First-principles data

When Au4SnSb (P4/mmm) is calculated with DFT-r2SCAN, the energy of formation is 0.0 eV per atom.